DFT results

Sr(N₃)₂ (Fddd) / HSE06 / complexity factor of the holes in HSE06: 6.9 / hole mass in HSE06, in the lightest direction: 2.24 mₑ / hole mass in HSE06, in the heaviest direction: 40.34 mₑ / least vertical distance from the holes' band to the next, near its edge, in HSE06: 0.00 eV / assured complexity factor of the holes in HSE06: 1.9 / assured density-of-states mass of the holes in HSE06: 7.27 mₑ
zinc-blende ZnS / HSE06 / complexity factor of the holes in HSE06: 2.2 / hole mass in HSE06, in the lightest direction: 0.85 mₑ / hole mass in HSE06, in the heaviest direction: 0.85 mₑ / least vertical distance from the holes' band to the next, near its edge, in HSE06: 0.00 eV / assured complexity factor of the holes in HSE06: 2.2 / assured density-of-states mass of the holes in HSE06: 1.45 mₑ
Pt₄SeS₃ (P-4m2) / HSE06 / complexity factor of the holes in HSE06: 1.5 / hole mass in HSE06, in the lightest direction: 0.48 mₑ / hole mass in HSE06, in the heaviest direction: 6.67 mₑ / least vertical distance from the holes' band to the next, near its edge, in HSE06: 0.05 eV / assured complexity factor of the holes in HSE06: 1.5 / assured density-of-states mass of the holes in HSE06: 0.90 mₑ
AuScS2 (R-3m) / HSE06 / complexity factor of the holes in HSE06: 0.9 / hole mass in HSE06, in the lightest direction: 0.40 mₑ / hole mass in HSE06, in the heaviest direction: 0.51 mₑ / least vertical distance from the holes' band to the next, near its edge, in HSE06: 0.21 eV / assured complexity factor of the holes in HSE06: 0.9 / assured density-of-states mass of the holes in HSE06: 0.44 mₑ
FeSi-type RuSi (P213) / HSE06 / complexity factor of the holes in HSE06: 3.0 / hole mass in HSE06, in the lightest direction: 1.21 mₑ / hole mass in HSE06, in the heaviest direction: 1.21 mₑ / least vertical distance from the holes' band to the next, near its edge, in HSE06: 0.35 eV / assured complexity factor of the holes in HSE06: 3.0 / assured density-of-states mass of the holes in HSE06: 2.49 mₑ
spinel Y₂CdSe₄ (Fd-3m) / HSE06 / complexity factor of the holes in HSE06: 1.8 / hole mass in HSE06, in the lightest direction: 0.77 mₑ / hole mass in HSE06, in the heaviest direction: 0.77 mₑ / least vertical distance from the holes' band to the next, near its edge, in HSE06: 0.00 eV / assured complexity factor of the holes in HSE06: 1.8 / assured density-of-states mass of the holes in HSE06: 1.15 mₑ
TlPrS₂ (R-3m) / HSE06 (remark: without spin-orbit coupling) / complexity factor of the holes in HSE06: 1.0 / hole mass in HSE06, in the lightest direction: 0.22 mₑ / hole mass in HSE06, in the heaviest direction: 0.45 mₑ / least vertical distance from the holes' band to the next, near its edge, in HSE06: 1.23 eV / assured complexity factor of the holes in HSE06: 1.0 / assured density-of-states mass of the holes in HSE06: 0.34 mₑ
CuMg2InSe4 (Cm) / HSE06 / complexity factor of the holes in HSE06: 2.7 / hole mass in HSE06, in the lightest direction: 0.31 mₑ / hole mass in HSE06, in the heaviest direction: 14.59 mₑ / least vertical distance from the holes' band to the next, near its edge, in HSE06: 0.06 eV / assured complexity factor of the holes in HSE06: 2.3 / assured density-of-states mass of the holes in HSE06: 1.33 mₑ
Cd4Te3S (P-43m) / HSE06 / complexity factor of the holes in HSE06: 1.9 / hole mass in HSE06, in the lightest direction: 0.60 mₑ / hole mass in HSE06, in the heaviest direction: 0.60 mₑ / least vertical distance from the holes' band to the next, near its edge, in HSE06: 0.00 eV / assured complexity factor of the holes in HSE06: 1.9 / assured density-of-states mass of the holes in HSE06: 0.91 mₑ
Zn₂Ge₂SbP₃ (C2) / HSE06 / complexity factor of the holes in HSE06: 1.3 / hole mass in HSE06, in the lightest direction: 0.32 mₑ / hole mass in HSE06, in the heaviest direction: 0.54 mₑ / least vertical distance from the holes' band to the next, near its edge, in HSE06: 0.03 eV / assured complexity factor of the holes in HSE06: 1.3 / assured density-of-states mass of the holes in HSE06: 0.49 mₑ
Cu₂Al₂TeS₃ (C2) / HSE06 / complexity factor of the holes in HSE06: 1.2 / hole mass in HSE06, in the lightest direction: 0.61 mₑ / hole mass in HSE06, in the heaviest direction: 1.73 mₑ / least vertical distance from the holes' band to the next, near its edge, in HSE06: 0.05 eV / assured complexity factor of the holes in HSE06: 1.1 / assured density-of-states mass of the holes in HSE06: 0.92 mₑ
sulvanite Cu3NbS4 (P-43m) / HSE06 / complexity factor of the holes in HSE06: 1.5 / hole mass in HSE06, in the lightest direction: 0.95 mₑ / hole mass in HSE06, in the heaviest direction: 0.95 mₑ / least vertical distance from the holes' band to the next, near its edge, in HSE06: 0.03 eV / assured complexity factor of the holes in HSE06: 1.5 / assured density-of-states mass of the holes in HSE06: 1.25 mₑ